amorphous InGaZnO4, Zn atom (with a share of the trapped electrons; neighbours O at 1.97, 2.04 and 2.12 Å; nearest metal Ga at 2.42 Å; 1.68 Å from the defect) at an O vacancy (charge 0; the missing O was bonded to 1 In, 1 Ga and 1 Zn; nearest metals Zn at 1.7 Å, Ga at 1.7 Å, In at 2.5 Å, Ga at 2.6 Å and In at 2.9 Å) by r2SCAN ΔSCF (remark: not checked against measurements; a learned potential made the glass; includes a lasting rearrangement of the glass) => Zn 2p core-level binding energy shift relative to the Zn average in the defect-free film -0.27 eV